Computed values

Compound & System & Functional & Remark & Result \\
\hline
amorphous Ga-Zn oxide (Ga:Zn = 5:1) & Ga atom (neighbours O at 1.83, 1.84 and 1.85 Å; H at 1.86 Å; nearest metal Ga at 2.92 Å; 1.81 Å from the defect) at an O vacancy holding one H (charge 0; as H on metal; the missing O was bonded to 3 Ga; nearest metals Ga at 1.8 Å, Ga at 1.9 Å, Ga at 2.3 Å, Ga at 2.9 Å and Ga at 3.3 Å) & HSE06 on r²SCAN geometries & a learned potential made the glass; this form is never the stable one in HSE06 & local s spin magnetization inside the PAW sphere 0.033 electrons; p component of the local spin magnetization in the PAW sphere 0.056 electrons; spin-up minus spin-down d occupation in the atom's PAW sphere 0.018 electrons \\
InGaZnO₄ (amorphous) & In atom (neighbours O at 2.09, 2.12, 2.21, 2.22, 2.24 and 2.25 Å; nearest metal Zn at 2.97 Å; 6.19 Å from the defect) at an O vacancy (charge +1; the missing O was bonded to 2 Ga and 1 Zn; nearest metals Ga at 2.3 Å, Zn at 2.7 Å, Ga at 3.2 Å, Ga at 3.3 Å and Zn at 3.5 Å) & DFT-r2SCAN & a learned potential made the glass; this form is never the stable one in HSE06 & local s spin magnetization inside the PAW sphere 0.001 electrons; p component of the local spin magnetization in the PAW sphere 0.000 electrons; spin-up minus spin-down d occupation in the atom's PAW sphere 0.000 electrons \\
amorphous In-Ga-Zn oxide (In:Ga:Zn = 1:2:1) & Ga atom (neighbours O at 1.85, 1.85 and 1.86 Å; nearest metal Zn at 3.05 Å; 1.82 Å from the defect) with the most spin in its sphere at an O vacancy (charge +1; the missing O was bonded to 1 In, 2 Ga and 1 Zn; nearest metals Ga at 1.8 Å, Zn at 2.3 Å, Ga at 2.4 Å, In at 2.5 Å and Ga at 3.6 Å) & DFT-r2SCAN & a learned potential made the glass; this form is never the stable one in HSE06 & local s spin magnetization inside the PAW sphere 0.106 electrons; p component of the local spin magnetization in the PAW sphere 0.108 electrons; spin-up minus spin-down d occupation in the atom's PAW sphere 0.006 electrons \\
a-GaZnO (Ga:Zn = 1:1) & Ga atom (neighbours O at 1.83, 1.86, 1.86 and 1.87 Å; nearest metal Zn at 2.90 Å; 2.58 Å from the defect) at interstitial H (charge 0; as H on metal; nearest metals Zn at 1.7 Å, Zn at 2.4 Å, Ga at 2.6 Å, Zn at 2.9 Å and Ga at 3.0 Å) & DFT-r2SCAN & a learned potential made the glass; this form is never the stable one in HSE06 & local s spin magnetization inside the PAW sphere -0.001 electrons; p component of the local spin magnetization in the PAW sphere -0.002 electrons; spin-up minus spin-down d occupation in the atom's PAW sphere 0.000 electrons \\
amorphous mixed oxide of indium, gallium and zinc in the atomic proportions 1:4:1 & Ga atom (neighbours O at 1.84, 1.87 and 1.87 Å; nearest metal In at 3.03 Å; 1.81 Å from the defect) with the most spin in its sphere at an O vacancy (charge +1; the missing O was bonded to 2 Ga and 1 Zn; nearest metals Ga at 1.8 Å, Ga at 1.9 Å, Zn at 2.2 Å, Zn at 3.6 Å and Zn at 3.7 Å) & HSE06 on r²SCAN geometries & a learned potential made the glass; this form is never the stable one in HSE06 & local s spin magnetization inside the PAW sphere 0.070 electrons; p component of the local spin magnetization in the PAW sphere 0.086 electrons; spin-up minus spin-down d occupation in the atom's PAW sphere 0.008 electrons \\
amorphous In-Zn oxide (In:Zn = 5:1) & H atom (neighbours Zn at 1.72 Å (which has 3 O), In at 2.10 Å (5 O); nearest O at 2.60 and 2.63 Å; H at 1.74 Å) with the most spin in its sphere at an O vacancy holding two H (charge +1; as two H on metals; the missing O was bonded to 4 In and 1 Zn; nearest metals Zn at 1.9 Å, In at 2.4 Å, In at 2.6 Å, In at 2.8 Å and In at 2.8 Å) & LAK on r²SCAN geometries & a learned potential made the glass; the structure isn't a minimum in HSE06; this form is never the stable one in HSE06 & local s spin magnetization inside the PAW sphere 0.158 electrons \\
amorphous mixed oxide of indium, gallium and zinc in the atomic proportions 5:1:6 & In atom (neighbours O at 2.10, 2.11, 2.18, 2.19 and 2.26 Å; nearest metal Ga at 3.17 Å; 5.65 Å from the defect) at an O vacancy (charge +1; the missing O was bonded to 1 In and 3 Zn; nearest metals In at 2.0 Å, Zn at 2.4 Å, Zn at 2.5 Å, Zn at 2.7 Å and Zn at 3.7 Å) & HSE06 on r²SCAN geometries & a learned potential made the glass; this form is never the stable one in HSE06 & local s spin magnetization inside the PAW sphere 0.004 electrons; p component of the local spin magnetization in the PAW sphere 0.002 electrons; spin-up minus spin-down d occupation in the atom's PAW sphere 0.001 electrons \\
a-GaZnO (Ga:Zn = 1:2) & Zn atom (neighbours O at 1.88, 1.91 and 1.92 Å; nearest metal Zn at 2.79 Å; 2.1 Å from the defect) at an O vacancy (charge +1; the missing O was bonded to 1 Ga and 3 Zn; nearest metals Zn at 2.0 Å, Zn at 2.1 Å, Zn at 2.3 Å, Zn at 3.0 Å and Ga at 3.0 Å) & LAK on r²SCAN geometries & a learned potential made the glass; this form is never the stable one in HSE06 & local s spin magnetization inside the PAW sphere 0.009 electrons; p component of the local spin magnetization in the PAW sphere 0.027 electrons; spin-up minus spin-down d occupation in the atom's PAW sphere 0.023 electrons \\
amorphous Ga2O3 & O atom (neighbours Ga at 1.86 Å (which has 4 O), Ga at 1.88 Å (4 O), Ga at 1.92 Å (2 O); 2.72 Å from the defect) at an O vacancy holding one H (charge 0; as H on metal; the missing O was bonded to 2 Ga; nearest metals Ga at 1.2 Å, Ga at 2.2 Å, Ga at 3.2 Å, Ga at 3.5 Å and Ga at 3.5 Å) & HSE06 on r²SCAN geometries & a learned potential made the glass; this form is never the stable one in HSE06 & local s spin magnetization inside the PAW sphere 0.006 electrons; p component of the local spin magnetization in the PAW sphere 0.021 electrons \\
amorphous In-Zn oxide (In:Zn = 1:3) & H atom (neighbours Zn at 1.65 Å (which has 3 O); nearest O at 2.73 and 2.78 Å) at an O vacancy holding one H (charge 0; as H on metal; the missing O was bonded to 2 In and 2 Zn; nearest metals Zn at 2.0 Å, In at 2.1 Å, In at 2.4 Å, Zn at 3.0 Å and Zn at 3.1 Å) & DFT-r2SCAN & a learned potential made the glass; this form is never the stable one in HSE06 & local s spin magnetization inside the PAW sphere 0.029 electrons \\
amorphous mixed oxide of indium, gallium and zinc in the atomic proportions 3:1:1 & O atom (neighbours Zn at 1.97 Å (which has 4 O), In at 2.17 Å (6 O), In at 2.18 Å (6 O), In at 2.25 Å (6 O); 2.49 Å from the defect) with the most spin in its sphere at interstitial H (charge 0; as H on metal; nearest metals Zn at 1.7 Å, In at 1.9 Å, In at 3.4 Å, In at 3.5 Å and Zn at 3.6 Å) & HSE06 on r²SCAN geometries & a learned potential made the glass; the structure isn't a minimum in HSE06; this form is never the stable one in HSE06 & local s spin magnetization inside the PAW sphere 0.006 electrons; p component of the local spin magnetization in the PAW sphere 0.239 electrons \\
a-InGaO (In:Ga = 1:5) & Ga atom (neighbours O at 1.84, 1.84, 1.86 and 1.89 Å; nearest metal Ga at 2.92 Å; 4.32 Å from the defect) at an O vacancy (charge +1; the missing O was bonded to 1 In and 2 Ga; nearest metals Ga at 1.8 Å, In at 2.0 Å, Ga at 2.5 Å, Ga at 3.4 Å and Ga at 3.5 Å) & HSE06 on r²SCAN geometries & a learned potential made the glass & local s spin magnetization inside the PAW sphere 0.005 electrons; p component of the local spin magnetization in the PAW sphere 0.005 electrons; spin-up minus spin-down d occupation in the atom's PAW sphere 0.000 electrons \\
amorphous mixed oxide of indium, gallium and zinc in the atomic proportions 1:3:2 & O atom (neighbours Zn at 1.93 Å (which has 4 O), In at 2.10 Å (5 O), In at 2.20 Å (6 O); 2.71 Å from the defect) at an O vacancy (charge +1; the missing O was bonded to 1 In, 1 Ga and 1 Zn; nearest metals In at 2.3 Å, Zn at 2.3 Å, Ga at 2.6 Å, Zn at 3.2 Å and Ga at 3.6 Å) & LAK on r²SCAN geometries & a learned potential made the glass; it may ionize in a larger cell; this form is never the stable one in HSE06 & local s spin magnetization inside the PAW sphere 0.007 electrons; p component of the local spin magnetization in the PAW sphere 0.060 electrons \\
amorphous mixed oxide of indium, gallium and zinc in the atomic proportions 1:1:4 & O atom (neighbours Zn at 1.90 Å (which has 3 O), Zn at 1.95 Å (4 O), In at 2.14 Å (6 O); 2.79 Å from the defect) at an O vacancy (charge +1; the missing O was bonded to 1 In and 3 Zn; nearest metals Zn at 1.7 Å, Zn at 1.7 Å, Zn at 1.9 Å, In at 2.4 Å and Ga at 3.6 Å) & HSE06 on r²SCAN geometries & a learned potential made the glass; this form is never the stable one in HSE06 & local s spin magnetization inside the PAW sphere 0.008 electrons; p component of the local spin magnetization in the PAW sphere 0.073 electrons \\
amorphous mixed oxide of indium, gallium and zinc in the atomic proportions 4:2:3 & Zn atom (neighbours O at 1.90, 1.97, 2.04 and 2.15 Å; H at 1.72 Å; nearest metal Zn at 2.76 Å; 1.72 Å from the defect) at interstitial H (charge 0; as H on metal; nearest metals Zn at 1.7 Å, In at 2.4 Å, Zn at 3.0 Å, In at 3.2 Å and Zn at 3.2 Å) & LAK on r²SCAN geometries & a learned potential made the glass; the structure isn't a minimum in HSE06; this form is never the stable one in HSE06 & local s spin magnetization inside the PAW sphere -0.019 electrons; p component of the local spin magnetization in the PAW sphere -0.004 electrons; spin-up minus spin-down d occupation in the atom's PAW sphere 0.107 electrons \\
a-InZnO (In:Zn = 1:2) & O atom (neighbours Zn at 1.93 Å (which has 3 O), Zn at 1.96 Å (4 O), Zn at 1.98 Å (4 O), In at 2.35 Å (6 O); 2.64 Å from the defect) at interstitial H (charge 0; as H on metal; nearest metals Zn at 1.8 Å, Zn at 1.8 Å, In at 3.0 Å, In at 3.1 Å and Zn at 3.2 Å) & DFT-r2SCAN & a learned potential made the glass; the structure isn't a minimum in HSE06; this form is never the stable one in HSE06 & local s spin magnetization inside the PAW sphere 0.002 electrons; p component of the local spin magnetization in the PAW sphere 0.079 electrons \\